TaWNi6 (Pmm2) by DFT-r2SCAN => colour CIELAB (L*) 81, colour CIELAB (a*) 0.00, colour CIELAB (b*) 0.00, colour CIELAB (C*) 0.00